Calculated properties

DFT-r2SCAN gives In substituting for Li in LiHg3 (P63/mmc) (under +1.2% of biaxial strain in the (0001) plane, 1 in 6) a density of states within about 0.4 eV of the Fermi energy of 0.284 states/eV per atom.